Calculated properties

According to dielectric-dependent r2SCAN hybrid on r2SCAN geometries, W on Si's site at the Si core of the basal 90° Shockley partial in SiC (space group No. 186) (4H polytype, Burgers vector 1/3⟨1-100⟩, line along ⟨11-20⟩, glide plane (0001), core structure: glide set, with the single-period reconstruction, one defect per 12.3 Å of line) (remark: the same calculation in r2SCAN missed its lab check in Si) has a segregation energy from the bulk (charge state +1) to the dislocation core (charge state 0), Fermi level at mid-gap, sign chosen so that positive means attraction of 1.13 eV.
According to DD-PBE0 on HSE06 geometries, W on Hf's site next to Y on Zr's site in HfZrO4 (space group Pc) (polar orthorhombic phase, Hf and Zr in alternate (001) planes, charge -1, spin 1, about C1 symmetry, nucleus: O with 1 W at 2.10 Å, 2 Zr at 2.15 to 2.30 Å and 1 Hf at 2.22 Å, 2.1 Å from the atom with the most spin) has an isotropic ¹⁷O hyperfine constant A_iso of 1.26 MHz, an A_dip(¹⁷O) (A∥ = A_iso + 2A_dip) of 1.85 MHz and a net spin within the atom's Voronoi cell of 0.060 electrons.
At the r2SCAN level, B_Al–Y_Al in wurtzite AlN (charge +1, Cs symmetry, atom: the defect's B, with 3 N as neighbours) shows a maximum eigenvalue of the atom's 3×3 on-site Hessian block (all other atoms frozen) of 34.3 eV/Å², an intermediate principal value of the onsite force-constant tensor Φii (all other atoms clamped) of 27.0 eV/Å² and a smallest eigenvalue of the on-site force-constant matrix with all other atoms held fixed of 17.3 eV/Å².
According to HSE06, vanadium (V, which isn't a vacancy) on Hf's site in monoclinic HfO2 (space group P21/c) (charge 0, spin 1/2, about C1 symmetry, nucleus: Hf with 7 O at 2.04 to 2.24 Å, 3.39 Å from the atom with the most spin) (remark: hardly checked against measurements for such a metal; the isotropic part lacks core polarization) has a principal component of A(¹⁷⁷Hf) with the smallest absolute value of 11.1 MHz, a ¹⁷⁷Hf HFC principal value Aii (second largest in magnitude) of 11.4 MHz and a ¹⁷⁷Hf principal hyperfine coupling constant (largest in magnitude) of 12.9 MHz.
According to r2SCAN, a free-standing 1.18 nm thick (111) film of Mo (space group No. 229) (13 atomic layers, with 5.8 H atoms/nm² adsorbed in an ordered layer on the top face) (remark: not checked against measurements) has an adsorption energy per H atom relative to ½ H2 (negative = bound, no ZPE) of -0.68 eV.
At the LAK on r2SCAN geometries level, a Ga atom (bonded to 4 O; 2.85 Å from the defect) at an O vacancy with one H 4.2 Å away (charge -1; as H on metal; the missing O was bonded to 1 In and 2 Ga; the metals nearest to the vacant site are Zn at 1.7 Å, In at 1.8 Å, In at 2.3 Å, In at 2.4 Å and Ga at 3.5 Å) in a-InGaZnO (In:Ga:Zn = 4:1:1) (remark: such values missed their lab check; a learned potential made the glass; metals trap two of the electrons, and in HSE06 such forms are almost never as stable as charge +1) shows a ⁷¹Ga quadrupole coupling constant (C_Q) of 18.8 MHz.
According to ωB97X-D3(BJ), the transition state of the gas-phase oxidative addition Rh(acac) + HBr → RhH(acac)Br (triplet path; acac: acetylacetonate) has a Br-H distance (breaking bond) of 1.44 Å, a Mayer bond order of the breaking Br–H bond of 0.91, a bond-forming Rh···Br distance of 2.70 Å, a MBO of the forming Rh–Br bond of 0.35, a bond-forming Rh···H distance of 2.39 Å and a MBO of the forming Rh–H bond of 0.04.
At the transition-state theory on rev-vdW-DF2//r2SCAN+rVV10 level, the reaction O-H* + ZnEt2 → O-ZnEt* + C2H6 (first ligand exchange) on α-cristobalite SiO2(101) with 2.4 OTMS and 2.4 OH per nm² (1.63 nm² cell) (remark: r2SCAN+rVV10 missed its lab check on barriers) shows a base-10 log of the elementary-step rate constant, in s⁻¹, from the adsorbed initial state at 300 °C of 5.2 and a base-10 log of the elementary-step rate constant, in s⁻¹, from the adsorbed initial state at 400 °C of 6.2.
At the RPBE//r2SCAN+rVV10 level, the ligand transfer O* + BBr3 → O-BBr2* + Br*, which hands Br to a top Mg atom (originally bonded to 5 O) on clean MgO(100) (1.41 nm² cell) (remark: not checked against measurements; the ligand ends on another atom; the saddle may be that of another motion) shows a barrier height measured from the adsorbed state of 0.58 eV, an ETS − E_separated reactants of -0.55 eV and an Ea,rev of 0.08 eV.
At the r2SCAN level, wurtzite AlN with Be on 4.17% of the cation sites and Zr on 4.17% of the cation sites (stress-free, one quasi-random Al44Be2Zr2N48 cell, uniform polarization reversal through the layered hexagonal structure) (remark: the same calculation in r2SCAN+rVV10 missed its lab check; real films switch at far lower fields) shows an intrinsic switching field from the maximum slope of the energy path, forward of 27.6 MV/cm and an ideal coercive field from the steepest point of the switching energy profile, backward of 28.0 MV/cm.
According to binary-encounter-Bethe (BEB) theory on G0W0 levels//ωB97X-D3(BJ), gaseous BMe3(NCMe) (name: (acetonitrile)trimethylboron) (remark: not checked against measurements) has an electron-impact TICS at 10 eV of 0.111 Å², an electron-impact TICS at 12 eV of 0.720 Å², an electron-impact TICS at 15 eV of 2.92 Å², an electron-impact TICS at 20 eV of 7.24 Å², an electron-impact TICS at 30 eV of 13.6 Å² and an electron-impact TICS at 50 eV of 18.5 Å².
According to binary-encounter-Bethe (BEB) theory on G0W0 levels//ωB97X-D3(BJ), gaseous NI3 (name: nitrogen triiodide) (remark: not checked against measurements) has a kiz (Maxwellian, Te = 2 eV) of 1.1e-15 m³/s, a kiz (Maxwellian, Te = 3 eV) of 7.4e-15 m³/s, a kiz (Maxwellian, Te = 5 eV) of 4e-14 m³/s and a kiz (Maxwellian, Te = 10 eV) of 1.7e-13 m³/s.
According to HSE06, a near-interface Ga vacancy, SiO2 on (1-100) GaN (1.5 Å into the GaN from interface 2, at a site bonded to 4 N) (remark: one site in one model; the defect moves or rebonds away from this site) has a net spin magnetic moment in charge state +1 of 0.00 Bohr magnetons and a d_min(N–N) across the vacancy, q = +1 of 1.11 Å.
At the LAK on r2SCAN geometries level, an O atom (bonded to 2 In and 2 Zn; 2.67 Å from the defect) at an O vacancy (charge +2; the missing O was bonded to 2 Ga and 1 Zn; nearest metals Zn at 2.2 Å, In at 2.5 Å, Ga at 2.7 Å, Ga at 3.0 Å and Zn at 3.2 Å) in a-InGaZnO (In:Ga:Zn = 2:3:1) (remark: such values missed their lab check; a learned potential made the glass) shows an electric quadrupole coupling constant C_Q of the O-17 nucleus of 3.73 MHz.
At the DD-PBE0 on HSE06 geometries level, Ti on In's site next to Zn on In's site in bixbyite In2O3 (space group Ia-3) (charge +1, spin 1/2, on the In site with 6 O at a mean 2.19 Å and the In site with 6 O at a mean 2.19 Å, about C1 symmetry, nucleus: O with 4 In at 2.15 to 2.29 Å, 2.66 Å from the atom with the most spin) (remark: a lower, rearranged state exists) shows an isotropic ¹⁷O hyperfine constant A_iso of -12.2 MHz, an A_dip(¹⁷O) (A∥ = A_iso + 2A_dip) of -16.2 MHz, a ¹⁷O nuclear quadrupole coupling e²Qq/h of -1.27 MHz and a net spin within the atom's Voronoi cell of 0.091 electrons.
According to r2SCAN+rVV10, the etch step *Ga + *NH + HF(g) + H2O(g) → *Ga-F + *NH-H + H2O(g) (HF splitting its H-F bond over Ga and NH, with H2O as the proton's relay) on GaN(10-10) surface with one terminal Ga-F bond per top-layer Ga and one terminal N-H bond per top-layer N (0.99 nm² cell) (remark: the saddle covers only a later part of the step; charges from the smooth valence density) has a Bader charge on the reacting Ga in the TS of 1.84 e, a Bader charge on the reacting N in the TS of -1.57 e, a Bader charge on the reacting F in the TS of -0.78 e and a Bader charge on the reacting O in the TS of -1.27 e.
At the r2SCAN+rVV10 level, the reaction Hf-O + H2 → Hf-H + H-O of one molecule with one Hf-O bond in HfAl2O5 with an amorphous structure (at one 2.11 Å bond picked as typical, with the attacked Hf bonded to 8 O, and the leaving O to 2 Al and 1 Hf at angles of 106° and 113° to the bond) (remark: a learned potential made the glass; other bonds change too) shows a zero-point energy correction to the pre-reaction complex energy (relative to the free gas and the empty glass) of 0.25 eV.
At the r2SCAN+rVV10 level, a freestanding (201)-oriented antipolar Pbca ZrO2 thin film with a thickness of 8 cation layers (indexed on a 10.1 × 5.3 × 5.1 Å cell, with 6 H2O taken up on each face per 75 Å² cell) (remark: not checked against measurements) shows a mean net charge (Bader) on surface H2O with no bonded cation neighbours of 0.00 e, a mean H2O–cation bond distance for surface H2O with 1 cation neighbour of 2.31 Å and an average q_Bader of surface H2O bound to 1 cation of 0.01 e.
At the HSE06 on r2SCAN geometries level, a Ga atom (bonded to 4 O; to 5 O without the defect; 2.27 Å from the defect) at an O vacancy holding two H (charge +2; as one H on metal and a hydroxyl; the missing O was bonded to 3 Ga; nearest metals Ga at 1.9 Å, Ga at 2.3 Å, Ga at 2.5 Å, Ga at 2.7 Å and Ga at 2.9 Å) in glassy Ga2O3 (remark: such values missed their lab check; a learned potential made the glass) shows a ⁷¹Ga quadrupole coupling constant (C_Q) of 24.7 MHz.
According to ωB97M-V/C-PCM//B3LYP-D4, H3O⁺-assisted hydrolysis of SiF3–NHSi(CH3)3 (a cluster mimicking SiCN) at the Si–N bond in water (3 further explicit waters, etchant at 1 mol/L, associative path) (remark: this method missed its lab check; in ωB97M-V/SMD it lies below a neighboring minimum, so is no barrier from that side; probably too high, as the hydronium must stay beside the bond) has a Gibbs free energy change at 25 °C from the separated reactants to transition state 1 (Si-O bond-forming step) of 57.8 kJ/mol and a G_rel of the 2nd TS (H transfer, 25 °C, reference: reactants at infinite separation) of 60.5 kJ/mol.
According to PBE0-D3(BJ) on r2SCAN+rVV10 geometries, the reaction Si-O + H2S → Si-SH + H-O of one molecule with one Si-O bond in a-SiO2 (1 OH per 6 Si, Si36O75H6 supercell) (lowest found in a search over such bonds) (remark: barely checked against measurements; the glass is a bond-switching model; probably about 0.2 eV too low, to judge by coupled cluster on molecules) has a TS energy (relative to the isolated molecule and bare glass) of 0.95 eV.
According to scalar-relativistic PBE0, the Os + Ir system (two neutral atoms in free space) (lowest electronic state found, head-on collision, by centre-of-mass energy) (remark: not checked against measurements; lacks spin-orbit coupling, which matters here) has a classical turning point at 1 eV of 1.771 Å, a classical turning point at 3 eV of 1.714 Å, a classical turning point at 10 eV of 1.594 Å, a classical turning point at 30 eV of 1.433 Å and a classical turning point at 100 eV of 1.215 Å.
At the r2SCAN+rVV10 level, a single CuInP2S6-type layer of CuGaP2S6 (lowest form kept from a search in a 1×2 cell, on the polar form's lattice, space group P21) (remark: not checked against measurements; only roughly relaxed, and may have returned to the polar or another known form) shows a relative energy with respect to the polar structure of -48 meV per 10-atom cell, an absolute value of the vacuum-level step across it of 0.00 V and a distance between the top and bottom atomic planes of 3.51 Å.
At the HSE06-D3(BJ)//r2SCAN+rVV10 level, the etch step *OH + *OH → *O + H2O(g) (H2O forming from OH and a neighbouring OH; once the site has reacted with 2 HCl) on bare rutile SnO2(110) slab (1.29 nm² cell) (remark: not checked against measurements; a better way to the gas may need less; sensitive to the slab's thickness) shows a desorption energy E_des of the volatile product of 1.86 eV.